Compound  Space group  Functional  Result
ordered NbSe1.5S0.5  P3m1  r2SCAN+rVV10  N_4d(E_F) of Nb in states/(eV·Nb atom) 0.88; N_4p(E_F) of Se in states/(eV·Se atom) 0.088; N_3p(E_F) of S in states/(eV·S atom) 0.21
Pu(BF4)3  P63/m  r2SCAN+U  hull distance 0.0 meV atom⁻¹; density ρ 4.08 g/cc